Computed values

We ran harmonic transition-state theory on r2SCAN+rVV10//rev-vdW-DF2 on the reaction IrF6* → IrF5* + F* on Al/Ir-terminated IrAl(110) precovered with 2.9 CH3CH(CH2)CH3 per nm² (1.02 nm² cell) (remark: the same calculation in rev-vdW-DF2 missed its lab check on clean surfaces' barriers; any barrier to entering the layer is left out; may be too fast, as any rise to the separated fragments isn't counted) and found that its log₁₀ of the reaction probability per gas-surface collision at 300 °C, without blocking by the layer is 0.0.